Calculated properties

Task: estimate the rev-vdW-DF2//r²SCAN+rVV10 result for the reaction HF(g) → F(surface) + 1/2 H2(g) on F/4H-SiC(11$\bar{2}$0) at 14.9 F per nm², starting from the bare surface (surface area of 1.07 nm² per cell) (remark: r2SCAN+rVV10 missed its lab check on metals; a rebuilt layer, which a real surface needn't reach).
Answer: mean energy of reaction for building up this coverage from zero -1.49 eV

Task: estimate the RPBE//r²SCAN+rVV10 result for the reaction 1/2 S2(g) → S(surface) on S-covered ZrN(100) at a coverage of 4.8 S atoms/nm², starting from the clean surface (surface area of 0.84 nm² per cell) (remark: not checked against measurements; a rebuilt layer, which a real surface needn't reach).
Answer: mean energy of reaction for building up this coverage from zero -1.83 eV and mean differential reaction energy over the coverage step from 2.4 per nm² to this coverage -1.84 eV

Task: estimate the HSE06//r²SCAN+rVV10 result for the reaction Br(g) → Br(surface) on Br-covered InP(110) at a coverage of 8.2 Br atoms/nm², starting from the clean surface (surface area of 1.47 nm² per cell) (remark: r2SCAN+rVV10 missed its lab check on metals; a rebuilt layer, which a real surface needn't reach).
Answer: mean energy of reaction for building up this coverage from zero -2.39 eV

Task: estimate the rev-vdW-DF2//r²SCAN+rVV10 result for the reaction 1/2 S2(g) → S(surface) on Au(100) surface carrying 11.9 adsorbed sulfur atoms per nm², with no termination before adsorption (surface area of 1.34 nm² per cell) (remark: r2SCAN+rVV10 missed its lab check; a rebuilt layer, which a real surface needn't reach).
Answer: mean energy of reaction for building up this coverage from zero -0.92 eV and mean differential reaction energy over the coverage step from 8.9 per nm² to this coverage -0.68 eV